{"compound": "amorphous HfO2 with 6.7 OH per nm²", "system": "reaction O-H* + Hf(NMe2)4 → O-Hf(NMe2)3* + HNMe2 (Hf(NMe2)4 = tetrakis(dimethylamido)hafnium) at a full inhibitor layer of 1-octanethiol (bound by OctSH + OH* → C8H17S* + H2O; 4.2 per nm²), 1.19 nm² cell, gas at 10 Pa", "method": "transition-state theory on r²SCAN+rVV10", "remark": "not checked against measurements; from a constrained structure, not a true saddle; one patch of a glass that a learned potential made; the final products' energy is unknown; with estimated vibrations", "log10 of the site-normalised net rate (s⁻¹) at 150 °C, parallel reactions not considered": -56.7, "log10 of the site-normalised net rate (s⁻¹) at 250 °C, parallel reactions not considered": -46.9, "log10 of the site-normalised net rate (s⁻¹) at 350 °C, parallel reactions not considered": -40.2}